Task: estimate the LDA result for the (110) face of CsCl-type nickel monoaluminide (22.3 Å film).
Answer: electronic DOS in a window of about ±0.2 eV centered on the Fermi energy 0.424 states/eV per atom

Task: estimate the SevenNet-0+D3(BJ) (machine-learned potential) result for the (11-20) face of LiBiO3 (lithium bismuthate) (space group R-3c) (10.8 Å film).
Answer: γ_surf 1.2 J m-2